## BaCuAs [I41md], (110) surface, 6.2 Å film
rev-vdW-DF2 results
ionization potential (IP): 3.40 eV

## 1T-NiLi2O2 (0001), t_film = 14.8 Å
GGA-PBEsol results
ionization potential (IP): 2.34 eV